GGA-PBE gives Fe<sub>4</sub>TaNd (P-3m1) a volume of 15 Å³/atom.